Calculated properties

amorphous mixed oxide of indium, gallium and zinc in the atomic proportions 5:1:6, Zn atom (bonded to 4 O; 3.61 Å from the defect) at an O vacancy (charge +2; the missing O was bonded to 2 In and 2 Zn; nearest metals In at 2.5 Å, Zn at 2.6 Å, Zn at 2.6 Å, Zn at 2.6 Å and In at 2.7 Å) | HSE06 on r2SCAN geometries (remark: such values missed their lab check; a learned potential made the glass) | ⁶⁷Zn C_Q: -14.4 MHz
polar orthorhombic (Pca21) Hf0.5Zr0.5O2 with Ca on 3.12% of the cation sites and compensating vacancies on 1.56% of the O sites, film orientation (111), -1% biaxial strain, Zr16Hf15CaO63 simulation cell, one quasi-random structure | DFT-LDA (remark: not checked against measurements) | lattice constant a: 5.175 Å | unit-cell dimension along the b axis: 4.989 Å | cell length c: 5.019 Å
a-InGaZnO4 cooled at a rate of 3 × 10¹² K/s, O atom (bonded to 1 In and 2 Ga at 1.84 to 2.15 Å), defect-free, melt-quenched sample 8 | LAK on r2SCAN geometries (remark: such values missed their lab check; a learned potential made the glass) | ¹⁷O quadrupolar coupling constant C_Q: 2.25 MHz
H-covered Si(001)-2×1, with one P atom just under the site, reaction PH3(g) + H* → PH2* + H2(g) (exchange with a surface group; the two bonds swap partners) at a surface Si atom, 2.36 nm² supercell | transition-state theory on rev-vdW-DF2//r2SCAN+rVV10 (remark: not checked against measurements) | log10 of the gas-surface reaction rate in s⁻¹ per free site at a reactant gas pressure of 1 Torr and 400 °C: -8.4 | log10 of the gas-surface reaction rate in s⁻¹ per free site at a reactant gas pressure of 1 Torr and 600 °C: -5.6 | log10 of the gas-surface reaction rate in s⁻¹ per free site at a reactant gas pressure of 1 Torr and 800 °C: -3.7 | log10 of the gas-surface reaction rate in s⁻¹ per free site at a reactant gas pressure of 1 Torr and 1000 °C: -2.4
a-HfO2 with a surface OH coverage of 6.7 per nm², reaction MoCl5 → MoCl4* + Cl* at a full inhibitor layer of acetylacetone (enol) (bound by Hacac + OH* → C5H7O2* + H2O; 3.3 per nm²), less one molecule per cell,, surface cell area 1.19 nm² | HSE06-D3(BJ)//r2SCAN+rVV10 (remark: not checked against measurements; one patch of a glass that a learned potential made; other bonds change too) | ΔE_rxn (separated reactants → adsorbed products): -2.20 eV
the Σ7 (0001) twist grain boundary in hcp Ru | RPBE (remark: not checked against measurements) | W_sep: 3.76 J/m²
indium zinc oxide (amorphous, 5 In per 1 Zn), In atom (bonded to 6 O at 2.04 to 2.40 Å), defect-free, melt-quenched sample 2 | r2SCAN with semicore states (remark: such values missed their lab check, which had only other elements; a learned potential made the glass) | C_Q (e²qQ/h) of ¹¹⁵In: -313 MHz
α-cristobalite SiO2(101) with 4.9 single silanols per nm², band of the O-H stretch of weakly hydrogen-bonded OH bonded to Si (3 modes per cell) at the reacting site before the step O-H* + Si(nPr)(OMe)3 → O-Si(nPr)(OMe)2* + MeOH, 1.6 nm² cell | rev-vdW-DF2 (remark: not checked against measurements) | integrated IR absorption intensity per cell, polarised along the surface normal: 50 km/mol